| Crystal | Space group | Theory | Result |
|---|---|---|---|
| Rh2GaBa5O11 | Pnma | r²SCAN | net magnetic moment μ 0.2 μB per atom |
| CsTmZnTe3 | Cmcm | r2SCAN+rVV10 | compression modulus 24 GPa |
| Ca3SrBa3 | P6/mmm | r²SCAN | N(E_F) 0.85 per eV per atom |
| Li2Cs3Br3Cl2 | I4/mmm | HSE06 | theoretical minimum direct band gap 5.75 eV; theoretical SOC-corrected band gap 5.56 eV; theoretical direct gap E_g,dir with spin-orbit coupling included 5.56 eV |
| CuAgK2Cl5 | Cmc21 | r2SCAN+U+rVV10 | mean Bader charge on potassium atoms 0.85 e; mean Bader charge on silver atoms 0.71 e; mean Bader charge on copper atoms 0.87 e; mean Bader charge on chlorine atoms -0.66 e |
| BaInBi3 | Pmn21 | r2SCAN+rVV10 | unscreened Drude plasma frequency ħω_p 3.22 eV; lowest unscreened intraband plasma energy over electric-field directions 2.75 eV; lowest plasmon frequency 10.36 eV; Q_LSP (−ε′/ε″) at 633 nm 0.01; percentage of solar radiation absorbed by an opaque slab 43 %; daylight transmission at 10 nm thickness 26 % |
| ThCr2Si2-type Co2RbSe2 | - | r²SCAN | mean Bader charge on rubidium atoms 0.79 e; mean Bader charge on cobalt atoms 0.55 e; mean Bader charge on selenium atoms -0.94 e |
| CsNaSiS3 | P-1 | r2SCAN+rVV10 shifted to the HSE06 gap | long-wavelength index of refraction 1.94; ion-clamped dielectric constant 3.76; real refractive index (589 nm) 1.99; Δn (long-wavelength limit) 0.094; birefringence Δn at 589 nm 0.108; V-number 25 |